Simulation summary

tetragonal C1 In2 N1 Y6 in No. 123 by SevenNet-0 (machine-learned potential) -> bulk modulus K 73 GPa
tetragonal N1 Nb1 Ti1 in No. 129 by hybrid DFT (HSE06) -> bulk modulus K 241 GPa
9R perovskite BaSiO₃ by DFT (r2SCAN) -> bulk modulus K 149 GPa
Ti2ScN in R-3m, on the lattice of Ti2GaN by DFT-PBEsol -> bulk modulus K 183 GPa
orthorhombic Hf2 P2 Pd1 Ru1 in No. 40 by MACE-MPA-0 (machine-learned potential) -> bulk modulus K 154 GPa
rhombohedral Cl3 H4 N1 Pb1 in No. 146 by DFT-PBEsol -> bulk modulus K 29 GPa
cubic Ba1 Lu2 O4 in No. 227 by MACE-MPA-0 (machine-learned potential) -> bulk modulus K 105 GPa
hexagonal Al2 Fe1 Sc6 in No. 189 by MACE-MPA-0 (machine-learned potential) -> bulk modulus K 63 GPa
Mn2CoPb in F-43m, on the lattice of Mn2CoGe by PET-OMat-S (machine-learned potential) -> bulk modulus K 424 GPa
orthorhombic Al3 Ge2 Pb1 Sr3 Zn6 in No. 42 by PET-OMat-S (machine-learned potential) -> bulk modulus K 48 GPa
tetragonal Ba4 Bi2 Se1 in No. 139 by MACE-MPA-0+D3(BJ) (machine-learned potential) -> bulk modulus K 26 GPa
cubic Cu2 Ni1 Ti1 in No. 216 by DFT (r2SCAN) -> bulk modulus K 173 GPa